Calculated properties

C6H14Cl2N2O2Zn (P-1), at 6 GPa | r²SCAN+D3(BJ) (remark: doubtful) | hole effective mass m_h* harmonically averaged over directions: 4.110 mₑ
TiS2Br2 (C2/m, no. 12) | r²SCAN+D3(BJ) | hole effective mass m_h* harmonically averaged over directions: 2.649 mₑ
NiBeMg5O8 (Immm, no. 71) | r²SCAN (remark: doubtful) | hole effective mass m_h* harmonically averaged over directions: 2.631 mₑ
alpha-cristobalite silicon dioxide (P41212, no. 92), +4.5% shear strain between [001] and [110] | PBEsol | hole effective mass m_h* harmonically averaged over directions: 1.808 mₑ | E_strain: 6.711 meV atom⁻¹ | shear stress component: 3.194 GPa
YMg2SbO6 (R3, no. 146), +1.2% shear strain between [0001] and [1-100] | r²SCAN (remark: doubtful) | hole effective mass m_h* harmonically averaged over directions: 3.962 mₑ
Al2Ga3In2P7 (R3m, no. 160), -0.75% uniaxial strain along [1-100] | r²SCAN | hole effective mass m_h* harmonically averaged over directions: 0.336 mₑ | E_strain: 0.474 meV atom⁻¹ | uniaxial stress (tension positive): -0.928 GPa
carbon disulphide (CS2) (P42/mnm, no. 136), +2.25% biaxial strain in the (001) plane | mBEEF (remark: doubtful) | hole effective mass m_h* harmonically averaged over directions: 1.437 mₑ
Nb3TeBr7 (P3m1) | rev-vdW-DF2 | hole effective mass m_h* harmonically averaged over directions: 4.386 mₑ
Sn2Li4S5O (Cm, no. 8) | r²SCAN | hole effective mass m_h* harmonically averaged over directions: 1.081 mₑ
CFN (P4/nmm, no. 129) | LDA (remark: doubtful) | hole effective mass m_h* harmonically averaged over directions: 2.139 mₑ
GaIn3P3Sb (Amm2, no. 38) | r²SCAN | hole effective mass m_h* harmonically averaged over directions: 0.125 mₑ | VRH shear modulus G: 34.06 GPa | E_VRH: 86.75 GPa | Poisson's ratio (Hill): 0.274 | hardness (Vickers, empirical estimate): 5.143 GPa
LiCoC2O6 (R-3) | rMS-RPBEl | hole effective mass m_h* harmonically averaged over directions: 3.260 mₑ
Bi2SbGaS6 (R3m, no. 160) | BEEF-vdW | hole effective mass m_h* harmonically averaged over directions: 1.171 mₑ
Ga2Ca2O5 (Ima2, no. 46), +2% biaxial strain in the (001) plane | PBEsol (remark: doubtful) | hole effective mass m_h* harmonically averaged over directions: 1.040 mₑ
C56H62Ge2 (P-1) | LDA | hole effective mass m_h* harmonically averaged over directions: 0.851 mₑ
BaMg3Ge8O20 (Pm) | PBEsol (remark: doubtful: two programs disagree under PBEsol) | hole effective mass m_h* harmonically averaged over directions: 2.584 mₑ